Computed values

According to r2SCAN+rVV10, VNiGe (110) (Pnma) (9.3 Å thick layer) has a work function of 4.4 eV.

According to r2SCAN+SOC, Mg<sub>6</sub>PtAg<sub>2</sub> (10-11) (P-3m1) (14.7 Å thick layer) (remark: doubtful: it includes the strain energy of another functional's geometry) has a surface energy γ of 0.9 J/m2.